r2SCAN+rVV10 predicts that Mn substituting for Ge (Mn_Ge) in cristobalite-like germanium diselenide (I-42d, No. 122) has a shortest Mn–Se separation, defect charge +1 of 2.30 Å, a distance of the Mn atom from the lattice site, charge +1 of 0.02 Å, a shortest Mn–Se separation, defect charge 0 of 2.35 Å, a distance of the Mn atom from the lattice site, charge 0 of 0.18 Å, a shortest Mn–Se separation, defect charge -1 of 2.40 Å and a distance of the Mn atom from the lattice site, charge -1 of 0.03 Å.